Calculated properties

Formula  Space group  System  Method  Remark  Result
amorphous Ga-Zn mixed oxide with a molar Ga-to-Zn ratio of 1:1  -  O atom (of a hydroxyl; neighbours Zn at 1.89 Å (which has 4 O), Zn at 1.98 Å (4 O); H at 0.970 Å; 0.97 Å from the defect) at interstitial H (charge -1; as a hydroxyl; nearest metals Zn at 2.4 Å, Zn at 2.4 Å, Zn at 2.6 Å, Zn at 2.7 Å and Zn at 3.2 Å)  LAK on r2SCAN geometries  such values missed their lab check; a learned potential made the glass; metals trap two of the electrons; includes a lasting rearrangement of the glass; the sign means little, as η is near 1  C_Q(¹⁷O) -6.48 MHz; asymmetry parameter of the nuclear quadrupole interaction 0.89
hydroxylated monoclinic ZrO2(-111), with 4.5 bridging OH per nm²  -  O atom (bonded to C, and to Zr of the surface) of intact adsorbed tricarbonyl(1,3-cyclohexadiene)ruthenium, coverage 0.75 per nm²  r2SCAN+rVV10  -  O–C bond length 1.15 Å; bond length between adsorbate O and surface Zr 2.69 Å; z − z(top heavy atom of the adsorbate-free surface) 1.4 Å
zinc blende ZnS  -  hydrogen in an interstitial position, charge +1, C3v symmetry, local vibrational mode: the highest of 4 found about its light atoms, mainly a stretch of S-H  RPBE at r2SCAN's lattice  -  harmonic wavenumber for a supercell of 64 lattice sites with single-k-point sampling 2604 1/cm
transition state for conversion of GaH(CH₃)₂ and H₂ into GaH₂(CH₃) and CH₄ by homogeneous vapor-phase protonolysis  -  singlet path  ωB97X-D3(BJ)  -  imaginary frequency magnitude 1506 1/cm; length of the extra gallium-hydrogen bond connecting the two reaction partners 1.68 Å; Mayer bond order of the extra gallium–hydrogen bond connecting the two reactant fragments 0.30; Hirshfeld charge of the first reactant fragment 0.02 e
gas-phase reaction of the precursor Rh(C₂H₄)₂(acac) with the co-reactant CH₃OH, giving RhH(C₂H₄)₂(CH₃O)(acac) by oxidative addition  -  acac: acetylacetonate  ωB97X-D3(BJ)  -  r(O···H) in the product (cleaved bond) 2.43 Å; MBO(O···H) for the cleaved bond in the product 0.02; d(Rh–O) of the new bond in the product 1.97 Å; Mayer bond order of the new Rh-O bond in the product 0.72; d(Rh–H) of the new bond in the product 1.52 Å; Mayer bond order of the new Rh-H bond in the product 0.85
dissociation of adsorbed Si₃H₈ into adsorbed SiH₃SiH₂SiH₂ and H on the Cl-covered, Si-terminated CoSi₂(111) surface (9.0 Cl nm⁻²)  -  1.12 nm² cell  r2SCAN+rVV10//rev-vdW-DF2  the same calculation in rev-vdW-DF2 missed its lab check on clean surfaces' barriers; the surface itself rearranges; the layer rearranges into a higher form than its reference, and a lower one may exist; may include a further rebuilding of the surface; a lower path may have been missed  activation barrier relative to the adsorbed reactant 2.07 eV; Ea,rev (from separately adsorbed products) 1.63 eV; ETS relative to the gas-phase reactant 1.71 eV
perovskite CaTiO₃ with 1 Mg and 2 Nb both substituting for Ti per 8 formula units  -  lowest arrangement found, stress-free, space group P1, pseudocubic axes a ≤ b ≤ c, single domain at 0 K and fixed strain  PBEsol  the same calculation in r2SCAN+rVV10 missed its lab check; the cell is polar, so this may be a frozen ferroelectric's response; r2SCAN+rVV10 overestimates undoped CaTiO3's permittivity  minimum eigenvalue of the total (electronic + ionic) dielectric tensor 105; intermediate principal static dielectric constant 153; ε_static (largest eigenvalue) 220
diamond cubic Si  Fd-3m  C on Si's site next to C on Si's site, net spin 1 μB at charge -1 and 0 μB at charge -2  HISS  the pair isn't bound at some charges; such values missed their lab check  relaxation energy in charge state -1, from the equilibrium geometry of charge state -2 0.16 eV; SHR in charge state -1, from the geometry of charge state -2 4.3; effective phonon energy at charge -1, -1/-2 configuration coordinate 38 meV; relaxation energy in charge state -2, from the equilibrium geometry of charge state -1 0.18 eV; SHR in charge state -2, from the geometry of charge state -1 4.2; effective phonon energy at charge -2, -1/-2 configuration coordinate 41 meV
amorphous indium gallium zinc oxide with an atomic ratio of In:Ga:Zn = 1:4:1  -  Ga atom (bonded to 4 O; 3.68 Å from the defect) at an O vacancy holding two H (charge 0; as two H on metals; the missing O was bonded to 3 Ga; nearest metals Ga at 2.1 Å, Ga at 2.3 Å, Ga at 2.9 Å, Zn at 3.0 Å and Ga at 3.2 Å)  LAK on r2SCAN geometries  such values missed their lab check; a learned potential made the glass; includes a lasting rearrangement of the glass  ⁷¹Ga quadrupole coupling constant (C_Q) -13.5 MHz
Ir(EtCp)(cod) adsorbed on Ir(211) precovered with 7.7 O per nm²  -  1.82 nm² cell, cod: 1,5-cyclooctadiene  r2SCAN+rVV10//rev-vdW-DF2  the same calculation in rev-vdW-DF2 missed its lab check on clean surfaces; an adsorbate's ring lies on the surface, and has nearly left its metal; it binds differently on the clean surface  shift in adsorption energy vs. the clean surface (positive if weaker) 2.41 eV
monoclinic HfO₂  P2₁/c  sulfur-for-oxygen substitution next to a strontium-for-hafnium substitution, charge -2, on the O site with 3 Hf at 2.04 to 2.14 Å, atom: S with 4 Hf at 2.39 to 3.17 Å, 7 O at 2.64 to 2.98 Å and 1 Sr at 2.77 Å, part of the defect  r2SCAN ΔSCF  such values missed their lab check, which had only other elements  ΔEB(S 2p) relative to S_O (q = 0) -0.61 eV; initial-state component of the S 2p XPS chemical shift, referenced to sulfur substituting for oxygen in the 0 charge state -0.59 eV; core-hole screening contribution to the S 2p binding-energy shift with respect to substitutional S_O with charge 0 -0.02 eV
the reaction HCOOH* → COOH* + H* on Ru(0001) precovered with 1.3 (Cp) per nm²  -  1.59 nm² cell  RPBE//rev-vdW-DF2  -  activation barrier relative to the adsorbed reactant 0.56 eV; Ea,rev (from separately adsorbed products) 1.12 eV
W₅Si₃  I4/mcm  nitrogen in an interstitial position next to a tungsten monovacancy, vacancy on the 16k W site, in a hole beside the vacant site  r²SCAN  not checked against measurements; a lower pair with a displaced host atom isn't counted  relative formation energy of N (most stable site = 0) under extreme W-rich conditions, at which a native defect forms at no energy cost 1.19 eV; relative formation energy of N (most stable site = 0) under extreme Si-rich conditions, at which a native defect forms at no energy cost 0.60 eV; E_f − E_f,min for N sites at mid-range chemical potentials 0.60 eV
wurtzite AlN co-doped with Zn (8.33% of cation sites) and Sn (8.33% of cation sites)  -  stress-free, one quasi-random Al40Zn4Sn4N48 cell, uniform polarization reversal through the layered hexagonal structure  LDA  the same calculation in r2SCAN+rVV10 missed its lab check; real films switch at far lower fields  intrinsic Ec from the steepest slope of the path (forward) 27.3 MV/cm; intrinsic coercive field from the maximum slope of the switching path, backward 27.4 MV/cm
zinc-blende InP  F-43m  P on In's site next to Se on P's site, charge +1  r²SCAN  -  P Bader charge (one atom, 1.6 Å from the defect center) 0.09 e; average net Bader charge of 3 phosphorus atoms at a distance of 3.1 Å from the defect centre -0.58 e; average net Bader charge of 3 indium atoms at a distance of 3.4 Å from the defect centre 0.86 e; average net Bader charge of 6 indium atoms at a distance of 4.3 Å from the defect centre 0.83 e; average net Bader charge of 3 phosphorus atoms at a distance of 5.3 Å from the defect centre -0.81 e
rutile GeO2  P42/mnm  Sc on Ge's site, charge 0, spin 1/2, about Cs symmetry, nucleus: Sc with 6 O at 1.96 to 2.16 Å, part of the defect, 2.16 Å from the atom with the most spin  PBEsol on HSE06 geometries  not checked against measurements  scandium-45 quadrupole coupling constant (QCC) -20.0 MHz
Ta  Im-3m  Cd on Ta's site  optB86b-vdW on r2SCAN geometries  not checked against measurements  dissolution energy of Cd, referenced to bulk Cd 0.82 eV
the sublimation 1/2 Ba2(C9H19N4)4(s) → BaC18H38N8(g) (C9H19N4 has SMILES CC(=CC(C)=NN(C)C)[N-]N(C)C)  -  molecular crystal, space group P-1, 1 formula unit per primitive cell  rev-vdW-DF2  this method missed its lab check on differences between like compounds  change in zero-point vibrational energy (ZPVE) upon sublimation -9.7 kJ/mol
isolated slab with 8 metal-atom layers built from bulk ferroelectric Pca21 Hf₀.₅Zr₀.₅O₂ in the (101) orientation  -  polar axis c, Hf and Zr in alternate planes, with 1 × (OH⁻ added on the positive face and H⁺ added on the negative face) per 37 Å² cell  PBEsol on r2SCAN+rVV10 geometries  not checked against measurements; the bare film is only metastable  formation energy per pair of surface charges from the clean film and H₂O (negative when energetically favoured) -2.941 eV
beta-Ga₂O₃  -  iron-for-gallium substitution next to a lithium-for-gallium substitution, charge +1, spin 3, on the Ga site with 4 O at a mean 1.84 Å and the Ga site with 6 O at a mean 2.00 Å, about C1 symmetry, nucleus: O with 1 Fe at 1.71 Å, 1 Li at 1.96 Å and 1 Ga at 2.04 Å, 1.71 Å from the atom with the most spin  DD-PBE0 on HSE06 geometries  -  ¹⁷O Fermi contact term -5.30 MHz; electron–nuclear dipolar coupling constant T for ¹⁷O (A∥ = A_iso + 2T) 7.70 MHz; quadrupolar coupling constant χ of oxygen-17 -7.39 MHz; N↑ − N↓ in the atom's Voronoi cell 0.078 electrons
a (111) superlattice of rock-salt SrO and BaO  -  2 and 2 cation planes in turn, stress-free, space group R-3m, pseudocubic axes a ≤ b ≤ c  PBEsol  not checked against measurements  cell length a 5.309 Å; b-axis lattice constant 5.309 Å; cell parameter along the c axis 5.309 Å; cell volume per formula unit 37.41 Å³; maximum absolute deviation of the lattice angles α, β, γ from 90° 0.2 deg
Y/F co-substituted polar orthorhombic Hf₀.₅Zr₀.₅O₂, Y at 3.12% of the cation sublattice and F at 1.56% of the anion sublattice  -  stress-free, one quasi-random Zr16Hf15YO63F cell  r²SCAN  -  average clamped static dielectric constant 23.5; εa at fixed strain (static, long axis) 20.4; strain-clamped static dielectric constant εbb 25.4; κ along the polar axis c (static, fixed strain) 24.7
amorphous In-Ga-Zn oxide (In:Ga:Zn = 4:1:1)  -  In atom (bonded to 5 O; 3.76 Å from the defect) at an O vacancy holding one H (charge -1; as H on metal; the missing O was bonded to 4 In; nearest metals In at 1.8 Å, In at 2.1 Å, In at 2.5 Å, In at 2.5 Å and Ga at 3.4 Å)  r²SCAN  such values missed their lab check, which had only other elements; a learned potential made the glass; it may ionize in a larger cell; metals trap two of the electrons, and in HSE06 such forms are almost never as stable as charge +1  ¹¹⁵In NMR quadrupolar coupling parameter C_Q 240 MHz; asymmetry parameter of the nuclear quadrupole interaction 0.84
beta-Si₃N₄  -  aluminum-for-silicon substitution next to a nitrogen monovacancy, on the N site with 3 Si neighbours at a mean 1.74 Å, net spin 1 μB at charge -1 and 0 μB at charge -2  HSE06  the pair isn't bound at some charges; such values missed their lab check  relaxation energy in charge state -1, from the equilibrium geometry of charge state -2 0.88 eV; SHR in charge state -1, from the geometry of charge state -2 15; effective phonon energy at charge -1, -1/-2 configuration coordinate 49 meV; relaxation energy in charge state -2, from the equilibrium geometry of charge state -1 0.90 eV; SHR in charge state -2, from the geometry of charge state -1 15; effective phonon energy at charge -2, -1/-2 configuration coordinate 54 meV